formula; space group; case; theory; calculated electronic band gap [eV]
LiFeI4; -; nanosheet; DFT-LDA; 0.0
Pb2ZrNbO6; P4mm, No. 99; -; GGA-PBEsol; 0.0